Compound, Case, Functional, Onsite force constant Φ_ii of the magnesium atom along any direction [eV/Å²]
cubic BN, "interstitial magnesium (Mg_i), charge state +2", r2SCAN, 48.5